First-principles data

Crystal & Case & Theory & Remark & log10 of the net rate per site in s⁻¹ at 150 °C, ignoring competing reactions & log10 of the net rate per site in s⁻¹ at 250 °C, ignoring competing reactions & log10 of the net rate per site in s⁻¹ at 350 °C, ignoring competing reactions \\
\hline
bare copper(111) & reaction HfCp(NMe2)3 → C11H22HfN3* + H* (by C-H scission; HfCp(NMe2)3 = (cyclopentadienyl)tris(dimethylamido)hafnium) at a full inhibitor layer of thiophene (bound by thiophene → C4H3S* + ½ H2; 4.7 per nm²), less one molecule per cell,, 1.48 nm² cell, gas at 10 Pa & transition-state theory on rev-vdW-DF2//r²SCAN+rVV10 & not checked against measurements; a product has no bond to the surface, and might desorb; assumes that the H is carried off; with estimated vibrations & -5.9 & -5.3 & -4.8 \\
TiN(111), with a full layer of O in the places of the next N, and H on one O in three & reaction O-[C6H11]* + HfCl4 → O-HfCl3* + [C6H11]Cl at a full inhibitor layer of 3-hexyne (bound by hexyne + H* → C6H11*; 3.1 per nm²), 1.62 nm² cell, gas at 10 Pa & transition-state theory on r²SCAN+rVV10 & not checked against measurements; from a constrained structure, not a true saddle; the final products' energy is unknown; with estimated vibrations & -48.1 & -39.2 & -33.2 \\
amorphous HfO$_2$ surface bearing 6.7 OH groups per nm² & reaction O-H* + ZrCl4 → O-ZrCl3* + HCl at a full inhibitor layer of (dimethylamino)trimethylsilane (bound by SiMe3(NMe2) + H* → SiC3H9* + C2H7N; 2.5 per nm²), 1.19 nm² cell, gas at 10 Pa & transition-state theory on optB88-vdW//r²SCAN+rVV10 & not checked against measurements; one patch of a glass that a learned potential made; with estimated vibrations & 1.8 & 1.1 & 0.6 \\
amorphous Al$_2$O$_3$ surface bearing 7.2 OH groups per nm² & reaction O-H* + MoO2(acac)2 → O-MoO2(acac)* + Hacac (MoO2(acac)2 = bis(acetylacetonato)dioxomolybdenum) at a full inhibitor layer of aniline (bound by aniline + OH* → C6H6N* + H2O; 4.5 per nm²), 1.11 nm² cell, gas at 10 Pa & transition-state theory on HSE06-D3(BJ)//r²SCAN+rVV10 & not checked against measurements; a surface atom is drawn up, over an unknown barrier; crowded by its periodic images; from a constrained structure, not a true saddle; one patch of a glass that a learned potential made; the final products' energy is unknown; the slab has a lower form; with estimated vibrations & -61.4 & -50.5 & -43.1 \\
SiOCH model surface of methylated a-SiO$_2$ (2.8 Si-CH$_3$/nm², 1.4 OH/nm²) & reaction [C7H17NO2Si]H* + Ru(EtCp)2 → [C7H17NO2Si]Ru(EtCp)* + EtCpH (Ru(EtCp)2 = bis(ethylcyclopentadienyl)ruthenium) at a full inhibitor layer of (3-aminopropyl)triethoxysilane (bound by APTES + H* → SiC7H18NO2* + C2H6O; 0.7 per nm²), 1.45 nm² cell, gas at 10 Pa & transition-state theory on rev-vdW-DF2//r²SCAN+rVV10 & not checked against measurements; an unconfirmed saddle; one patch of a glass that a learned potential made; the separated products may be too high; the slab may have a lower form; with estimated vibrations & -21.3 & -16.4 & -13.1 \\
bare W(110) & reaction Ru(tmm)(CO)3 → Ru(tmm)(CO)2* + CO* (Ru(tmm)(CO)3 = tricarbonyl(trimethylenemethane)ruthenium) at a full inhibitor layer of butanal (bound by butanal → C4H7O* + ½ H2; 4.0 per nm²), less one molecule per cell,, 1.48 nm² cell, gas at 10 Pa & transition-state theory on optB88-vdW//r²SCAN+rVV10 & not checked against measurements; from a constrained structure, not a true saddle; the inhibitors move aside, over an unknown barrier; the rate leaves out the wait in a deeper state, so may be far too fast; the top may be a constrained point on the way into the layer; the top may be too high; with estimated vibrations & -7.0 & -6.2 & -5.7 \\
bare ruthenium(0001) & reaction Ru(EtCp)2 → C14H17Ru* + H* (by C-H scission; Ru(EtCp)2 = bis(ethylcyclopentadienyl)ruthenium) at a full inhibitor layer of butyl(dimethylamino)dimethylsilane (bound by SiMe2(nBu)(NMe2) → SiC8H20N* + ½ H2; 1.9 per nm²), 1.57 nm² cell, gas at 10 Pa & transition-state theory on rev-vdW-DF2//r²SCAN+rVV10 & not checked against measurements; an unconfirmed saddle; assumes that the H is carried off; the inhibitors move aside, over an unknown barrier; with estimated vibrations & -4.7 & -4.1 & -3.7 \\